With DD-PBE0 on HSE06 geometries, we obtain for the point defect Te_{O} in monoclinic hafnium(IV) oxide (charge -1, spin 1/2, on the O site with 3 Hf at a mean 2.08 Å, about C1 symmetry, nucleus: Hf with 7 O at 2.04 to 2.28 Å, 3.03 Å from the atom with the most spin) (remark: hardly checked against measurements for such a metal; the orbital term is left out, and may be large; the isotropic part lacks core polarization) an isotropic component of the ¹⁷⁷Hf hyperfine tensor of -20.3 MHz and a ¹⁷⁷Hf anisotropic hyperfine parameter b (A∥ = a + 2b) of 6.10 MHz.